Relaxed structures from a DFT study of an As vacancy near the interface of Al2O3 on Ga-terminated GaAs(001)

They can include metastable forms and reference structures, such as a clean host or a free molecule. Learned potentials proposed many of the starting structures, and made any amorphous part.

A periodic cell (Al112As95Ga112H4O190, charge -1), relaxed in HSE06:
513
Lattice="11.3358 11.3358 0 -11.3358 11.3358 0 -0.0466 0.1965 31.2178" pbc="T T T"
O 1.735 4.086 0.235
Ga -2.668 8.683 0.167
Ga 8.665 8.692 0.164
Ga -8.772 8.826 0.237
Ga 2.568 8.822 0.236
O 1.756 15.422 0.237
Ga -11.207 11.252 0.334
Ga 0.141 11.255 0.336
Ga -3.172 14.088 0.266
Ga 8.166 14.069 0.267
Ga -5.532 16.845 0.332
Ga 5.807 16.82 0.339
Ga -6.076 11.822 0.499
Ga 5.264 11.801 0.491
Ga 2.853 2.908 0.986
Ga 2.872 14.236 0.982
As -1.522 4.276 1.404
As -1.53 15.637 1.404
As -4.254 7.234 1.512
As 1.254 7.153 1.485
As 7.065 7.27 1.505
As 1.251 18.491 1.485
As -7.235 10.057 1.712
As -1.45 10.055 1.746
As 4.098 10.053 1.715
As 9.891 10.045 1.753
As -9.998 12.668 1.936
As 1.355 12.667 1.939
As -4.39 12.836 1.898
As 6.966 12.783 1.884
As 4.361 4.451 1.961
As 4.383 15.76 1.979
Ga -0.127 2.952 3.03
Ga -2.877 5.685 2.974
Ga -5.718 8.596 3.002
Ga 5.612 8.616 3.034
Ga -0.115 14.302 2.998
Ga -2.878 17.089 2.957
Ga 2.697 17.177 3.039
Ga 2.695 5.854 3.062
Ga -0.05 8.528 3.069
Ga -0.046 19.865 3.085
Ga -2.904 11.39 3.192
Ga 8.443 11.357 3.223
Ga -8.545 11.349 3.319
Ga 2.802 11.342 3.332
Ga 5.705 14.276 3.363
Ga -5.641 14.356 3.379
As -1.496 1.531 4.545
As 1.327 4.348 4.466
As -1.492 7.108 4.461
As -7.146 7.205 4.46
As 4.158 7.244 4.495
As -4.338 9.957 4.533
As -1.518 12.915 4.501
As 1.332 15.684 4.451
As -1.5 18.472 4.489
As 1.309 9.924 4.597
As 6.999 9.95 4.576
As -7.124 12.856 4.629
As -4.227 15.847 4.642
As 1.334 21.249 4.608
As -4.172 4.337 4.652
As 4.231 12.82 4.664
Ga -0.088 5.722 5.929
Ga -5.73 5.76 5.904
Ga -2.901 8.525 5.92
Ga -0.112 11.442 5.903
Ga 2.737 14.277 5.943
Ga -0.058 17.084 5.917
Ga 2.753 2.965 5.958
Ga 5.606 5.938 6.036
Ga 8.428 8.532 6.002
Ga -8.51 8.563 5.976
Ga 2.76 8.57 6.01
Ga -5.698 11.42 5.996
Ga 11.267 11.424 5.957
Ga -2.871 14.318 5.986
Ga 5.649 11.397 6.081
Ga 8.454 14.126 6.128
As 4.196 4.397 7.349
As -1.501 9.996 7.321
As 1.271 12.872 7.331
As 4.233 15.642 7.334
As 1.425 18.447 7.34
As 1.369 1.499 7.366
As -1.46 4.305 7.405
As -4.324 7.146 7.367
As 1.316 7.144 7.37
As -7.123 10.003 7.39
As 4.134 10.02 7.414
As 9.89 9.963 7.37
As -4.293 12.878 7.375
As -1.488 15.736 7.392
As 6.919 7.406 7.587
As 7.139 12.596 7.619
Ga 2.686 11.462 8.746
Ga 0.025 19.889 8.735
Ga -0.054 2.883 8.802
Ga -2.918 5.708 8.795
Ga 2.774 5.783 8.783
Ga -5.71 8.583 8.798
Ga -0.085 8.6 8.781
Ga -8.543 11.42 8.803
Ga -2.881 11.427 8.76
Ga 5.625 14.167 8.764
Ga -5.729 14.306 8.782
Ga -0.107 14.284 8.787
Ga 2.836 17.054 8.769
Ga -2.933 17.177 8.78
Ga 5.508 9.036 9.222
Ga 8.563 10.947 9.235
As 1.376 15.664 10.147
As 1.37 4.331 10.166
As -1.514 7.167 10.18
As 4.133 7.231 10.228
As -9.948 10 10.228
As -4.285 10.02 10.181
As 1.331 10.002 10.223
As -1.495 12.834 10.211
As 4.152 12.799 10.161
As 9.908 12.773 10.236
As -7.121 12.856 10.191
As 7.016 15.61 10.213
As -4.319 15.721 10.214
As -1.443 18.546 10.155
As 4.202 18.508 10.209
Ga 8.548 9.014 11.206
Ga 5.542 10.99 11.167
Ga -0.017 17.118 11.537
Ga 2.795 2.954 11.585
Ga -0.079 5.727 11.55
Ga 5.635 5.89 11.609
Ga -2.91 8.589 11.619
Ga -5.683 11.438 11.601
Ga -0.071 11.428 11.645
Ga 8.387 14.103 11.621
Ga -2.938 14.239 11.62
Ga 2.74 14.221 11.565
Ga 5.623 17.085 11.607
Ga 0.036 0.134 11.697
Ga -8.533 8.589 11.67
Ga 2.695 8.551 11.715
As 7.08 7.491 12.819
As -1.471 4.256 12.914
As 4.186 4.41 12.946
As 6.913 12.55 12.865
As 4.154 15.642 12.935
As -1.441 15.689 12.908
As -4.351 7.224 13.049
As -7.057 10.034 13.043
As 4.204 10.018 12.996
As 1.367 18.453 13.044
As -1.394 21.325 13.022
As 1.449 1.568 13.084
As 1.262 7.09 13.072
As -1.477 9.976 13.055
As -4.337 12.825 13.107
As 1.347 12.869 13.051
Ga -2.848 17.248 14.116
Ga -2.857 5.714 14.245
Ga 5.509 14.138 14.269
Ga -0.054 2.98 14.442
Ga 2.78 5.718 14.45
Ga 8.432 11.307 14.405
Ga 2.87 11.492 14.413
Ga -5.831 14.336 14.401
Ga -0.08 14.338 14.429
Ga 2.805 17.014 14.439
Ga -0.064 8.575 14.504
Ga 5.576 8.626 14.491
Ga -2.906 11.33 14.496
Ga -8.407 11.505 14.453
Ga 0.005 19.922 14.476
Ga -5.775 8.6 14.591
As 6.96 15.685 15.514
As -4.311 15.878 15.509
As -1.516 7.018 15.831
As 4.032 7.242 15.847
As -9.728 9.964 15.778
As 1.566 9.952 15.767
As -1.474 12.848 15.802
As 9.861 12.806 15.768
As -1.488 18.41 15.804
As 1.359 15.65 15.946
As 4.014 18.521 15.891
As 1.366 4.319 15.958
As 7.094 9.959 16.032
As -7.195 13.018 15.994
As 4.119 12.963 15.961
As -4.246 9.954 16.087
Ga 8.218 14.201 16.88
Ga -3.12 14.294 16.863
Ga 5.632 5.861 17.008
Ga -11.11 11.524 16.96
Ga 0.222 11.535 16.966
Ga 5.625 17.111 17.012
Ga 5.818 11.716 17.202
Ga -5.507 11.753 17.217
Ga 0.165 5.977 17.327
Ga -3.138 8.008 17.34
Ga 0.163 17.319 17.311
Ga -3.131 19.389 17.32
Ga 2.385 2.726 17.602
Ga 2.383 14.06 17.588
Ga 2.65 8.589 17.668
Ga 2.65 19.924 17.681
O -4.671 7.122 17.939
O 6.671 7.187 17.948
O 0.906 7.681 17.906
O 6.989 13.1 17.892
O -4.336 13.153 17.862
O 0.906 19.018 17.906
H -6.29 16.122 18.005
H 5.042 16.058 18.039
O -10.043 12.572 18.178
O 1.298 12.572 18.177
O -2.629 3.673 18.448
O -0.162 10.414 18.428
O -0.155 21.747 18.428
O -2.634 15.05 18.453
O -7.013 8.394 18.639
O 4.305 8.379 18.651
O -6.528 11.234 18.685
O 4.808 11.207 18.681
Al -0.23 8.707 18.806
Al -0.232 20.041 18.803
O -0.083 5.076 18.926
O -1.911 8.017 18.858
O -0.081 16.421 18.915
O -1.912 19.358 18.851
O 2.831 3.884 19.007
O 2.824 15.218 18.996
O -8.999 9.986 19.214
O 2.325 9.986 19.209
Al -5.521 7.604 19.521
Al 5.818 7.614 19.534
Al -10.205 11.291 19.541
Al 1.126 11.293 19.542
Al -3.782 13.789 19.474
Al 7.548 13.77 19.492
Al -1.312 3.872 19.677
Al -1.308 15.22 19.674
Al 4.022 9.742 19.785
Al -7.296 9.75 19.781
Al 1.377 4.749 20.126
Al -6.113 12.126 20.102
Al 5.22 12.112 20.09
O -4.951 15.117 20.075
O 6.39 15.113 20.08
Al -6.952 15.382 20.083
Al 4.384 15.378 20.066
Al 1.381 16.087 20.115
O 4.924 6.053 20.224
O 4.923 17.39 20.212
O -2.205 2.306 20.315
O 1.883 6.59 20.289
O -4.403 12.091 20.301
O 6.926 12.082 20.322
O -2.197 13.644 20.291
O 0.341 14.51 20.346
O 1.888 17.927 20.286
O 0.339 3.168 20.354
O -3.992 6.911 20.394
O -5.262 9.304 20.438
O -3.991 18.244 20.397
O 6.07 9.297 20.453
Al -2.456 7.697 20.575
O -0.021 8.595 20.585
Al -2.455 19.031 20.568
O -0.02 19.928 20.582
O -6.977 13.563 20.69
O 4.357 13.556 20.669
Al -4.109 5.2 20.804
O -0.436 11.284 20.777
O 10.902 11.281 20.778
Al -4.11 16.535 20.806
O -2.296 4.912 20.857
O -2.296 16.247 20.862
Al 3.469 6.69 21.04
O -9.474 12.22 20.998
O 1.858 12.223 20.995
Al 3.474 18.025 21.036
O -2.596 9.376 21.11
O 8.739 9.372 21.107
O -7.495 8.44 21.157
O 3.829 8.441 21.166
Al -4.003 10.506 21.199
Al 7.332 10.5 21.208
O -7.042 11.017 21.177
O 4.286 11.013 21.172
O 3.086 4.651 21.281
Al -1.601 12.465 21.344
O 3.093 15.985 21.272
Al 0.574 7.072 21.406
Al 9.738 12.458 21.354
Al 0.577 18.407 21.404
O 0.3 5.296 21.649
Al -0.927 9.801 21.586
O 0.302 16.633 21.644
Al -0.928 21.132 21.585
Al 0.898 2.202 21.667
Al 0.898 13.544 21.662
Al -7.938 12.512 21.811
Al 3.398 12.512 21.801
O -1.452 7.141 22.046
O -1.451 18.478 22.044
Al -6.306 9.267 22.238
Al 5.028 9.264 22.239
O -2.773 11.589 22.225
O 8.568 11.578 22.232
Al -1.35 5.267 22.386
Al -1.347 16.605 22.386
O -4.581 5.207 22.524
O -4.585 16.539 22.525
O -0.569 1.844 22.62
O -0.573 13.189 22.611
O 2.158 2.74 22.82
O -4.86 10.326 22.841
O 6.474 10.322 22.847
O 2.157 14.08 22.816
O 3.548 6.553 22.914
O 3.55 17.889 22.909
Al 2.981 4.475 23.034
O 1.052 7.684 23.013
O -5.294 7.873 23.041
O 6.039 7.87 23.042
Al 2.984 15.81 23.028
O 1.055 19.019 23.01
O -2.319 3.857 23.313
Al -5.945 6.187 23.328
Al 5.388 6.185 23.329
O -0.585 9.689 23.322
O -4.664 13.447 23.274
O 6.672 13.448 23.271
O -2.319 15.195 23.316
O -0.585 21.019 23.321
O 3.985 12.191 23.447
O -7.349 12.188 23.454
Al -4.11 15.133 23.513
Al 7.226 15.134 23.51
O -7.61 9.405 23.594
O 3.725 9.406 23.596
O -6.708 15.712 23.627
O 4.631 15.714 23.622
Al -0.685 7.623 23.821
Al 2.65 7.921 23.784
Al -3.675 11.685 23.757
Al 7.661 11.682 23.759
Al -0.683 18.96 23.819
Al 2.651 19.255 23.785
Al -1.499 2.459 23.996
O -0.708 5.828 24.021
Al -1.499 13.796 23.994
O -0.704 17.165 24.02
Al -4.202 8.867 24.092
Al 7.134 8.864 24.093
O -9.848 12.017 24.274
O 1.487 12.02 24.271
Al -6.002 12.95 24.282
Al 5.332 12.951 24.276
Al -8.255 10.893 24.448
Al 3.079 10.896 24.444
Al 0.379 10.664 24.472
Al 0.38 21.996 24.471
Al 1.532 2.568 24.607
O 2.025 4.437 24.556
O -3.09 10.191 24.571
O 8.244 10.189 24.576
Al 1.533 13.907 24.604
O 2.03 15.774 24.553
O -2.563 7.814 24.687
O -2.563 19.147 24.687
O -2.573 12.731 24.839
O 8.762 12.73 24.839
O -0.182 3.086 24.954
O 1.765 9.69 25.006
O -0.181 14.423 24.95
O 1.766 21.022 25.006
O -6.033 6.287 25.08
O 5.303 6.284 25.082
O -4.912 11.832 25.215
O 6.421 11.832 25.211
O -4.52 15.548 25.163
O 6.816 15.55 25.16
Al -0.469 4.806 25.392
Al -6.328 15.791 25.412
Al 5.008 15.792 25.408
Al -0.469 16.142 25.391
O 2.322 7.184 25.463
Al -1.854 9.38 25.503
O -6.662 13.982 25.52
O 4.673 13.983 25.513
O 2.324 18.518 25.463
Al -1.853 20.713 25.503
O -0.314 8.175 25.563
O -5.223 8.958 25.629
O 6.112 8.956 25.628
O -0.313 19.509 25.563
O -0.726 10.774 25.827
O -0.724 22.107 25.825
O -7.347 11.394 25.928
O 3.988 11.397 25.923
Al 2.241 5.461 26.009
Al 2.243 16.795 26.009
Al 1.335 8.466 26.221
Al 1.336 19.799 26.222
O -1.945 5.131 26.328
Al -5.481 7.333 26.343
Al 5.855 7.333 26.344
O -1.944 16.467 26.327
O 2.02 2.293 26.37
Al -5.688 10.526 26.377
Al 5.646 10.526 26.371
Al -3.543 12.483 26.419
Al 7.792 12.483 26.417
O 2.019 13.631 26.368
Al -2.375 7.099 26.501
Al -2.374 18.432 26.502
O 3.751 4.872 26.64
Al -7.64 13.059 26.599
Al 3.696 13.062 26.595
O 3.754 16.207 26.638
Al -3.731 4.57 26.718
O 0.623 5.232 26.728
Al -3.73 15.905 26.72
O 0.624 16.566 26.726
O -3.996 6.505 26.82
O -3.995 17.841 26.822
O -3.418 14.112 27.04
O 7.916 14.112 27.038
O -2.454 8.909 27.099
O -2.453 20.242 27.099
O -6.719 7.24 27.59
O 4.612 7.24 27.587
Al -0.802 11.079 27.557
Al 10.534 11.078 27.555
O -4.654 11.49 27.615
O 6.681 11.489 27.609
O 2.08 9.019 27.745
O 2.082 20.355 27.745
Al 0.854 2.293 27.77
O 4.82 9.844 27.842
O -2.263 12.017 27.801
O 9.073 12.016 27.795
Al 0.856 13.631 27.77
O -5.296 15.867 27.792
O 6.042 15.866 27.791
O -6.513 9.844 27.85
O -0.668 3.159 27.986
O -1.391 6.913 27.992
O -10.646 11.888 28.024
O 0.69 11.889 28.024
O -0.667 14.496 27.988
O -1.387 18.248 27.991
Al -0.939 5.171 28.09
Al -0.935 16.506 28.09
O -6.995 13.009 28.215
O 4.342 13.009 28.21
Al 4.5 5.544 28.258
Al 4.501 16.878 28.258
Al -2.327 2.65 28.423
Al -7.599 8.542 28.388
Al 3.736 8.543 28.385
Al -2.327 13.988 28.427
O -0.33 9.697 28.516
O -0.328 21.031 28.514
O -2.723 4.511 28.727
O -2.723 15.85 28.727
Al -1.678 8.542 28.768
Al -6.51 11.316 28.778
Al 4.825 11.315 28.769
Al -1.677 19.877 28.766
Al -9.917 10.35 28.921
Al 1.419 10.351 28.921
O 1.856 2.836 29.109
O 3.019 5.383 29.099
O 1.86 14.172 29.11
O 3.013 16.725 29.088
Al -3.645 11.453 29.221
Al 7.69 11.451 29.214
Al -4.397 4.849 29.284
O -8.319 11.292 29.287
O 3.017 11.292 29.283
Al -4.396 16.197 29.282
Al -8.209 13.052 29.531
Al 3.131 13.051 29.529
O 0.089 5.336 29.58
O 0.09 16.67 29.583
O -5.668 6.008 29.741
O 5.671 6.025 29.734
O -2.918 9.837 29.719
O 8.421 9.84 29.715
Al 1.707 4.574 29.782
Al 1.711 15.911 29.784
O -3.045 13.185 29.88
O 8.29 13.179 29.873
O -7.843 8.489 30.061
O 3.497 8.489 30.059
O 6.005 11.449 30.078
O -5.33 11.461 30.088
H -0.565 0.968 30.42
H -0.55 12.311 30.425
O -1.551 7.716 30.468
O -1.557 19.055 30.466
O 1.176 10.148 30.705
O 1.172 21.486 30.705
O -4.423 15.572 30.918
O 6.917 15.554 30.918
O 3.936 13.299 31.049
Ga -0.478 6.247 31.145
O -7.414 13.306 31.055
Ga -0.482 17.59 31.142
